Calculated properties

Within scalar-relativistic r2SCAN, a single gas-phase pair of neutral Zr and I atoms (lowest-energy spin-unrestricted solution found) is found to have a net number of unpaired spins at a separation of 0.8 Å of 1, a net number of unpaired spins at a separation of 0.9 Å of 1, a net number of unpaired spins at a separation of 1 Å of 1, a net number of unpaired spins at a separation of 1.1 Å of 1, a net number of unpaired spins at a separation of 1.2 Å of 1 and a net number of unpaired spins at a separation of 1.3 Å of 1. an isolated pair of neutral H and Ta atoms (lowest electronic state found, spin-unrestricted) was studied in scalar-relativistic ωB97M-V (remark: unlike r2SCAN's), where its net number of unpaired spins at a separation of 0.15 Å equals 4, its net number of unpaired spins at a separation of 0.2 Å equals 4, its net number of unpaired spins at a separation of 0.25 Å equals 4, its net number of unpaired spins at a separation of 0.3 Å equals 4, its net number of unpaired spins at a separation of 0.35 Å equals 4 and its net number of unpaired spins at a separation of 0.4 Å equals 4. Within scalar-relativistic r2SCAN, a single gas-phase pair of neutral Rb and Sn atoms (lowest-energy spin-unrestricted solution found) is found to have a net number of unpaired spins at a separation of 0.7 Å of 3, a net number of unpaired spins at a separation of 0.8 Å of 1, a net number of unpaired spins at a separation of 0.9 Å of 1, a net number of unpaired spins at a separation of 1 Å of 1, a net number of unpaired spins at a separation of 1.1 Å of 1 and a net number of unpaired spins at a separation of 1.2 Å of 1. Within scalar-relativistic CCSD(T), a single gas-phase pair of neutral H and Y atoms (lowest-energy spin-unrestricted solution found) (remark: unlike r2SCAN's) is found to have a net number of unpaired spins at a separation of 0.25 Å of 2, a net number of unpaired spins at a separation of 0.3 Å of 2, a net number of unpaired spins at a separation of 0.45 Å of 0.00 and a net number of unpaired spins at a separation of 0.5 Å of 0.00. Within scalar-relativistic r2SCAN, a single gas-phase pair of neutral Zn and Ba atoms (lowest-energy spin-unrestricted solution found) is found to have a net number of unpaired spins at a separation of 1.6 Å of 2, a net number of unpaired spins at a separation of 1.8 Å of 2, a net number of unpaired spins at a separation of 2 Å of 2, a net number of unpaired spins at a separation of 2.2 Å of 2, a net number of unpaired spins at a separation of 2.4 Å of 2 and a net number of unpaired spins at a separation of 2.6 Å of 2. Within scalar-relativistic r2SCAN, a single gas-phase pair of neutral Rb and Cd atoms (lowest-energy spin-unrestricted solution found) is found to have a net number of unpaired spins at a separation of 2.2 Å of 1, a net number of unpaired spins at a separation of 2.4 Å of 1, a net number of unpaired spins at a separation of 2.6 Å of 1, a net number of unpaired spins at a separation of 2.8 Å of 1, a net number of unpaired spins at a separation of 3 Å of 1 and a net number of unpaired spins at a separation of 3.25 Å of 1. Within scalar-relativistic r2SCAN, an isolated pair of neutral V and Y atoms (lowest electronic state found, spin-unrestricted) is found to have a net number of unpaired spins at a separation of 0.6 Å of 0.00, a net number of unpaired spins at a separation of 0.7 Å of 0.00, a net number of unpaired spins at a separation of 0.8 Å of 0.00, a net number of unpaired spins at a separation of 0.9 Å of 0.00, a net number of unpaired spins at a separation of 1 Å of 2 and a net number of unpaired spins at a separation of 1.1 Å of 2. a single gas-phase pair of neutral Br and Rh atoms (lowest-energy spin-unrestricted solution found) was studied in scalar-relativistic ωB97M-V (remark: unlike r2SCAN's), where its net number of unpaired spins at a separation of 0.3 Å equals 2. Within scalar-relativistic r2SCAN, a single gas-phase pair of neutral N and Hg atoms (lowest-energy spin-unrestricted solution found) is found to have a net number of unpaired spins at a separation of 0.2 Å of 1, a net number of unpaired spins at a separation of 0.25 Å of 1, a net number of unpaired spins at a separation of 0.3 Å of 1, a net number of unpaired spins at a separation of 0.35 Å of 1, a net number of unpaired spins at a separation of 0.4 Å of 1 and a net number of unpaired spins at a separation of 0.45 Å of 1. a single gas-phase pair of neutral N and Ba atoms (lowest-energy spin-unrestricted solution found) was studied in scalar-relativistic r2SCAN, where its net number of unpaired spins at a separation of 0.5 Å equals 1, its net number of unpaired spins at a separation of 0.6 Å equals 1, its net number of unpaired spins at a separation of 0.7 Å equals 1, its net number of unpaired spins at a separation of 0.8 Å equals 1, its net number of unpaired spins at a separation of 0.9 Å equals 1 and its net number of unpaired spins at a separation of 1 Å equals 1. Within scalar-relativistic Hartree-Fock, an isolated pair of neutral F and Cl atoms (lowest electronic state found, spin-unrestricted) (remark: unlike r2SCAN's) is found to have a net number of unpaired spins at a separation of 0.15 Å of 0.00, a net number of unpaired spins at a separation of 0.2 Å of 0.00 and a net number of unpaired spins at a separation of 0.25 Å of 0.00. Within scalar-relativistic Hartree-Fock, a single gas-phase pair of neutral Cu and Tc atoms (lowest-energy spin-unrestricted solution found) (remark: unlike r2SCAN's) is found to have a net number of unpaired spins at a separation of 1.8 Å of 6 and a net number of unpaired spins at a separation of 2 Å of 6. Within scalar-relativistic r2SCAN, an isolated pair of neutral Ti and Ge atoms (lowest electronic state found, spin-unrestricted) is found to have a net number of unpaired spins at a separation of 2.2 Å of 4. a single gas-phase pair of neutral Sr and Xe atoms (lowest-energy spin-unrestricted solution found) was studied in scalar-relativistic PBE0 (remark: unlike r2SCAN's), where its net number of unpaired spins at a separation of 0.4 Å equals 0.00 and its net number of unpaired spins at a separation of 1.3 Å equals 2. an isolated pair of neutral Ne and Pd atoms (lowest electronic state found, spin-unrestricted) was studied in scalar-relativistic r2SCAN, where its net number of unpaired spins at a separation of 2 Å equals 0.00, its net number of unpaired spins at a separation of 2.2 Å equals 0.00, its net number of unpaired spins at a separation of 2.4 Å equals 0.00 and its net number of unpaired spins at a separation of 2.6 Å equals 0.00. a single gas-phase pair of neutral Ga and Re atoms (lowest-energy spin-unrestricted solution found) was studied in scalar-relativistic r2SCAN (remark: spin-contaminated, so the true ground state's may differ), where its net number of unpaired spins at a separation of 2.2 Å equals 4. an isolated pair of neutral C and Nb atoms (lowest electronic state found, spin-unrestricted) was studied in scalar-relativistic r2SCAN (remark: spin-contaminated, so the true ground state's may differ), where its net number of unpaired spins at a separation of 1 Å equals 1 and its net number of unpaired spins at a separation of 1.5 Å equals 1. Within scalar-relativistic r2SCAN, a single gas-phase pair of neutral Sc and Ba atoms (lowest-energy spin-unrestricted solution found) is found to have a net number of unpaired spins at a separation of 0.7 Å of 1, a net number of unpaired spins at a separation of 0.8 Å of 1, a net number of unpaired spins at a separation of 0.9 Å of 1, a net number of unpaired spins at a separation of 1 Å of 3, a net number of unpaired spins at a separation of 1.1 Å of 3 and a net number of unpaired spins at a separation of 1.2 Å of 5. Within scalar-relativistic Hartree-Fock, an isolated pair of neutral S and Te atoms (lowest electronic state found, spin-unrestricted) (remark: the basis may hold a barely bound electron too tightly; unlike r2SCAN's) is found to have a net number of unpaired spins at a separation of 0.4 Å of 2. Within scalar-relativistic r2SCAN, a single gas-phase pair of neutral F and Au atoms (lowest-energy spin-unrestricted solution found) is found to have a net number of unpaired spins at a separation of 1.2 Å of 0.00, a net number of unpaired spins at a separation of 1.3 Å of 0.00, a net number of unpaired spins at a separation of 1.4 Å of 0.00, a net number of unpaired spins at a separation of 1.5 Å of 0.00, a net number of unpaired spins at a separation of 1.6 Å of 0.00 and a net number of unpaired spins at a separation of 1.8 Å of 0.00. Within scalar-relativistic CCSD(T), a single gas-phase pair of neutral Mg and Se atoms (lowest-energy spin-unrestricted solution found) (remark: unlike r2SCAN's) is found to have a net number of unpaired spins at a separation of 0.3 Å of 0.00. Within scalar-relativistic r2SCAN, an isolated pair of neutral Sn and Cs atoms (lowest electronic state found, spin-unrestricted) is found to have a net number of unpaired spins at a separation of 0.35 Å of 3, a net number of unpaired spins at a separation of 0.45 Å of 1, a net number of unpaired spins at a separation of 0.5 Å of 1, a net number of unpaired spins at a separation of 0.6 Å of 3, a net number of unpaired spins at a separation of 0.7 Å of 1 and a net number of unpaired spins at a separation of 0.8 Å of 3. a single gas-phase pair of neutral Na and Zr atoms (lowest-energy spin-unrestricted solution found) was studied in scalar-relativistic r2SCAN, where its net number of unpaired spins at a separation of 1.1 Å equals 1, its net number of unpaired spins at a separation of 1.2 Å equals 3, its net number of unpaired spins at a separation of 1.3 Å equals 3, its net number of unpaired spins at a separation of 1.4 Å equals 3, its net number of unpaired spins at a separation of 1.5 Å equals 3 and its net number of unpaired spins at a separation of 1.6 Å equals 3. Within scalar-relativistic ωB97M-V, a single gas-phase pair of neutral F and Ta atoms (lowest-energy spin-unrestricted solution found) (remark: unlike r2SCAN's) is found to have a net number of unpaired spins at a separation of 1.5 Å of 2. an isolated pair of neutral Sr and Pt atoms (lowest electronic state found, spin-unrestricted) was studied in scalar-relativistic r2SCAN, where its net number of unpaired spins at a separation of 0.9 Å equals 0.00, its net number of unpaired spins at a separation of 1 Å equals 0.00, its net number of unpaired spins at a separation of 1.1 Å equals 0.00, its net number of unpaired spins at a separation of 1.2 Å equals 0.00, its net number of unpaired spins at a separation of 1.3 Å equals 0.00 and its net number of unpaired spins at a separation of 1.4 Å equals 0.00. a single gas-phase pair of neutral K and Tc atoms (lowest-energy spin-unrestricted solution found) was studied in scalar-relativistic CCSD(T) (remark: unlike r2SCAN's), where its net number of unpaired spins at a separation of 1 Å equals 0.00, its net number of unpaired spins at a separation of 1.5 Å equals 2, its net number of unpaired spins at a separation of 1.6 Å equals 2 and its net number of unpaired spins at a separation of 2 Å equals 2. Within scalar-relativistic MP2, a single gas-phase pair of neutral P and Br atoms (lowest-energy spin-unrestricted solution found) (remark: unlike r2SCAN's) is found to have a net number of unpaired spins at a separation of 0.6 Å of 2. a single gas-phase pair of neutral K and I atoms (lowest-energy spin-unrestricted solution found) was studied in scalar-relativistic r2SCAN, where its net number of unpaired spins at a separation of 2.2 Å equals 0.00, its net number of unpaired spins at a separation of 2.4 Å equals 0.00 and its net number of unpaired spins at a separation of 2.6 Å equals 0.00. Within scalar-relativistic r2SCAN, a single gas-phase pair of neutral Li and Pd atoms (lowest-energy spin-unrestricted solution found) is found to have a net number of unpaired spins at a separation of 0.1 Å of 1, a net number of unpaired spins at a separation of 0.125 Å of 1, a net number of unpaired spins at a separation of 0.15 Å of 1, a net number of unpaired spins at a separation of 0.2 Å of 1, a net number of unpaired spins at a separation of 0.25 Å of 1 and a net number of unpaired spins at a separation of 0.3 Å of 1. Within scalar-relativistic Hartree-Fock, a single gas-phase pair of neutral Mo and Ba atoms (lowest-energy spin-unrestricted solution found) (remark: unlike r2SCAN's) is found to have a net number of unpaired spins at a separation of 0.5 Å of 0.00, a net number of unpaired spins at a separation of 1.2 Å of 0.00, a net number of unpaired spins at a separation of 1.5 Å of 2, a net number of unpaired spins at a separation of 1.6 Å of 2, a net number of unpaired spins at a separation of 1.8 Å of 2 and a net number of unpaired spins at a separation of 2 Å of 4. a single gas-phase pair of neutral Co and Lu atoms (lowest-energy spin-unrestricted solution found) was studied in scalar-relativistic MP2 (remark: unlike r2SCAN's), where its net number of unpaired spins at a separation of 0.3 Å equals 2 and its net number of unpaired spins at a separation of 2 Å equals 0.00. a single gas-phase pair of neutral K and Sc atoms (lowest-energy spin-unrestricted solution found) was studied in scalar-relativistic r2SCAN, where its net number of unpaired spins at a separation of 0.2 Å equals 2, its net number of unpaired spins at a separation of 0.25 Å equals 2, its net number of unpaired spins at a separation of 0.3 Å equals 0.00, its net number of unpaired spins at a separation of 0.35 Å equals 0.00, its net number of unpaired spins at a separation of 0.4 Å equals 2 and its net number of unpaired spins at a separation of 0.45 Å equals 2.